wurtsalt ZrZnN2, conduction electrons by HSE06 + SOC -> thermoelectric power (TEP) at 300 K with doping of 1e+18 per cubic centimetre -750 μV K⁻¹, thermoelectric power (TEP) at 300 K with doping of 1e+19 per cubic centimetre -551 μV K⁻¹, thermoelectric power (TEP) at 300 K with doping of 1e+20 per cubic centimetre -353 μV K⁻¹, thermoelectric power (TEP) at 300 K with doping of 1e+21 per cubic centimetre -156 μV K⁻¹